We ran r²SCAN on Pd2BaGe in Cmcm and found that its mean Bader charge on barium atoms is 1.26 e, its mean Bader charge on palladium atoms is -0.61 e and its mean Bader charge on germanium atoms is -0.05 e.
We ran r2SCAN+rVV10 on Tl2BiScS4 in P2/m and found that its mean Bader charge on thallium atoms is 0.61 e, its mean Bader charge on bismuth atoms is 1.37 e, its mean Bader charge on scandium atoms is 1.88 e and its mean Bader charge on sulfur atoms is -1.12 e.
We ran r²SCAN on Mg4Ca5 in I4/mmm and found that its mean Bader charge on calcium atoms is 1.07 e and its mean Bader charge on magnesium atoms is -1.10 e.
We ran r²SCAN on Ag3Cu2Sr in P6/mmm and found that its mean Bader charge on strontium atoms is 1.41 e, its mean Bader charge on copper atoms is -0.15 e and its mean Bader charge on silver atoms is -0.37 e.
When Na3Co(AsO4)(BO3) in P21/m is calculated with r2SCAN+U, the mean Bader charge on sodium atoms is 0.89 e, the mean Bader charge on cobalt atoms is 1.55 e, the mean Bader charge on boron atoms is 2.39 e, the mean Bader charge on arsenic atoms is 2.81 e and the mean Bader charge on oxygen atoms is -1.35 e.
We ran r2SCAN+rVV10 on CoY7I12 in R-3 and found that its mean Bader charge on yttrium atoms is 1.69 e, its mean Bader charge on cobalt atoms is -3.14 e and its mean Bader charge on iodine atoms is -0.72 e.
When Ta2CaLi2O7 in I4/mmm is calculated with r²SCAN, the mean Bader charge on lithium atoms is 0.91 e, the mean Bader charge on calcium atoms is 1.66 e, the mean Bader charge on tantalum atoms is 3.04 e and the mean Bader charge on oxygen atoms is -1.36 e.
We ran r²SCAN on Y6CrGe2S14 in P1 and found that its mean Bader charge on yttrium atoms is 2.05 e, its mean Bader charge on chromium atoms is 1.20 e, its mean Bader charge on germanium atoms is 1.44 e and its mean Bader charge on sulfur atoms is -1.17 e.
When CaYAu3 in Cmcm is calculated with r²SCAN, the mean Bader charge on calcium atoms is 1.37 e, the mean Bader charge on yttrium atoms is 1.85 e and the mean Bader charge on gold atoms is -1.08 e.
When Mn2ThGe2 in I4/mmm is calculated with r²SCAN, the mean Bader charge on thorium atoms is 1.66 e, the mean Bader charge on manganese atoms is 0.40 e and the mean Bader charge on germanium atoms is -1.23 e.
When PtNiFe7Ta3 in P3m1 is calculated with r²SCAN, the mean Bader charge on tantalum atoms is 1.03 e, the mean Bader charge on iron atoms is -0.17 e, the mean Bader charge on nickel atoms is -0.71 e and the mean Bader charge on platinum atoms is -1.17 e.
We ran r²SCAN on Mn2HoSi2 in I4/mmm and found that its mean Bader charge on holmium atoms is 1.59 e, its mean Bader charge on manganese atoms is 0.13 e and its mean Bader charge on silicon atoms is -0.93 e.
We ran r²SCAN on Mg4IrPt2 in R-3m and found that its mean Bader charge on magnesium atoms is 1.58 e, its mean Bader charge on iridium atoms is -1.60 e and its mean Bader charge on platinum atoms is -2.37 e.
When ZnCu14Rh in Amm2 is calculated with r²SCAN, the mean Bader charge on rhodium atoms is -0.51 e, the mean Bader charge on copper atoms is 0.01 e and the mean Bader charge on zinc atoms is 0.30 e.
When RhPd2Se4 in P-1 is calculated with r²SCAN, the mean Bader charge on palladium atoms is 0.23 e, the mean Bader charge on rhodium atoms is 0.30 e and the mean Bader charge on selenium atoms is -0.19 e.
When Al3AgBa2 in Cm is calculated with r²SCAN, the mean Bader charge on barium atoms is 1.15 e, the mean Bader charge on silver atoms is -1.34 e and the mean Bader charge on aluminum atoms is -0.32 e.
We ran r²SCAN on Ti6Si2P in P-62m and found that its mean Bader charge on titanium atoms is 1.06 e, its mean Bader charge on silicon atoms is -2.04 e and its mean Bader charge on phosphorus atoms is -2.29 e.
When Ga3ZnPt4Ca2 in P-4m2 is calculated with r²SCAN, the mean Bader charge on calcium atoms is 1.46 e, the mean Bader charge on platinum atoms is -1.19 e, the mean Bader charge on zinc atoms is 0.40 e and the mean Bader charge on gallium atoms is 0.47 e.
When Hf4SnC2Bi in P-6m2 is calculated with r²SCAN, the mean Bader charge on hafnium atoms is 1.64 e, the mean Bader charge on tin atoms is -1.00 e, the mean Bader charge on carbon atoms is -2.30 e and the mean Bader charge on bismuth atoms is -0.95 e.
We ran r²SCAN on La2Ga2Sn in Cmcm and found that its mean Bader charge on lanthanum atoms is 1.36 e, its mean Bader charge on gallium atoms is -0.73 e and its mean Bader charge on tin atoms is -1.26 e.
We ran r2SCAN+rVV10 on AgK2RbO in P4/mmm and found that its mean Bader charge on rubidium atoms is 0.73 e, its mean Bader charge on potassium atoms is 0.76 e, its mean Bader charge on silver atoms is -0.77 e and its mean Bader charge on oxygen atoms is -1.49 e.
When WOF3 in C2/m is calculated with r2SCAN+U+rVV10, the mean Bader charge on tungsten atoms is 3.07 e, the mean Bader charge on oxygen atoms is -1.04 e and the mean Bader charge on fluorine atoms is -0.68 e.
When Sn3PtSr2 in Fmmm is calculated with r²SCAN, the mean Bader charge on strontium atoms is 1.43 e, the mean Bader charge on platinum atoms is -1.38 e and the mean Bader charge on tin atoms is -0.49 e.
We ran r²SCAN on Hf3In in Pm-3m and found that its mean Bader charge on hafnium atoms is 0.43 e and its mean Bader charge on indium atoms is -1.28 e.